formula	symmetry	system	theory	result
ScAlN2	I41/amd	-3% biaxial strain in the (110) plane	HSE06	computed lowest direct band-gap energy E_dir 1.830 eV; total energy per atom referenced to zero strain 34.63 meV/atom; average in-plane normal stress (+ tensile, − compressive) -19.23 GPa
ordered GaTe0.25Se0.25S0.5	Cm, No. 8	-	rVV10	conduction-band effective mass 0.11 m_e